Computed values

TiTaNi₂Si₂ (No. 38), neutral vacant Ti site, cell size N_atoms = 24 / r²SCAN+SOC / D(E) averaged from about 0.4 eV below to about 0.4 eV above E_F: 0.642 states/eV per atom
BaMnP (No. 129), S replacing P, site fraction 1/8 / r2SCAN / D(E) averaged from about 0.4 eV below to about 0.4 eV above E_F: 0.571 states/eV per atom / spin polarisation in the vicinity of the Fermi level: -25.44 % / total spin magnetic moment of the cell: 13.57 μB / maximum local spin moment: 2.000 μB
Co5Se8 (I-4m2), neutral Se-on-Co antisite (4-fold site), 26-atom cell / HISS / D(E) averaged from about 0.4 eV below to about 0.4 eV above E_F: 0.203 states/eV per atom
CrPd9Au2 (P4/mmm) / HSE06 (remark: not the ground state) / D(E) averaged from about 0.4 eV below to about 0.4 eV above E_F: 0.606 states/eV per atom / spin polarisation in the vicinity of the Fermi level: -12.48 % / maximum local spin moment: 3.472 μB